The point defect Mo_i in m-HfO2 (net spin 1 μB at charge -3 and 0 μB at charge -4) was studied in HSE (remark: one charge is never the lowest (negative U)), where its total mass-weighted distortion ΔQ (-3/-4) equals 5.75 amu^½ Å and its largest single-atom relaxation between charge states -3 and -4 equals 0.38 Å.